First-principles data

With HSE06, we obtain for the V_O–V_Hf complex in monoclinic hafnium dioxide (energetically preferred configuration in each charge state) (remark: its two charges lie on unlike sites or axes; not checked against measurements) a (2-/3-) charge transition level above the VBM of 5.14 eV, a pressure coefficient of ε(-2/-3) − EV of 14 meV/GPa and a pressure coefficient of EC − ε(-2/-3) of -13 meV/GPa.
Calculations on Nb_Mo in free-standing monolayer MoSi2N4 with rev-vdW-DF2 (remark: such values missed their lab check) yield a (0/-) charge transition level above the VBM of 0.44 eV, a (0/-) charge transition level below the CBM of 1.32 eV and a defect level ε(0/-1) with respect to the vacuum level of -5.14 eV.
With r2SCAN+rVV10+SOC, we obtain for substitutional Zr on the Mo site next to S vacancy in freestanding 2H-MoS2 monolayer (remark: such values missed their lab check) a (+/0) charge transition level above the VBM of -0.25 eV, a (+/0) charge transition level below the CBM of 1.98 eV, a defect level ε(+1/0) with respect to the vacuum level of -6.38 eV, a (0/-) charge transition level above the VBM of 0.70 eV, a (0/-) charge transition level below the CBM of 1.03 eV and a defect level ε(0/-1) with respect to the vacuum level of -5.42 eV.
Calculations on the V_Si–V_N complex in β-trisilicon tetranitride (P63/m) (N site, CN = 3 (Si), d_avg = 1.73 Å, M = 3 μB (q = +2), 2 μB (q = +1)) with r2SCAN (remark: the same atoms are lower as another defect; the spin is unsure; one charge would lose its carrier to a band; this method missed its lab check) yield a (2+/+) charge transition level above the VBM of -0.23 eV and a (2+/+) charge transition level below the CBM of 5.22 eV.
With HSE06, we obtain for Li_Y in cubic yttrium(III) oxide (Ia-3) (Wyckoff 8a site, 6-fold coordinated by O, mean neighbour distance 2.28 Å) (remark: the host's gap may be too narrow) a (2+/+) charge transition level above the VBM of 1.14 eV and a (2+/+) charge transition level below the CBM of 4.52 eV.
With r2SCAN with HSE06 band edges, we obtain for Al_i in hafnon (hafnium orthosilicate) (remark: a lower state may be missing; the guest may have taken a host atom's site; the host's gap may be too narrow; the carriers probably lie mostly on the host's atoms) a (+/-) charge transition level above the VBM of 5.58 eV and a (+/-) charge transition level below the CBM of 1.66 eV.
Calculations on Mo_i in B-niobia with DD-RSH-CAM (remark: a lower state may be missing; less sure for a partly filled d or f shell; this method missed its lab check) yield a (3+/+) charge transition level above the VBM of 3.90 eV, a (3+/+) charge transition level below the CBM of 1.07 eV, a (+/0) charge transition level above the VBM of 4.26 eV and a (+/0) charge transition level below the CBM of 0.71 eV.
With r2SCAN, we obtain for the H_i–V_O complex in tetragonal zirconium orthosilicate (ZrSiO4) (I41/amd) (energetically preferred configuration in each charge state) (remark: one charge would lose its carrier to a band; not checked against measurements) a (2-/3-) charge transition level above the VBM of 5.33 eV, a pressure coefficient of ε(-2/-3) − EV of 22 meV/GPa and a pressure coefficient of EC − ε(-2/-3) of 6 meV/GPa.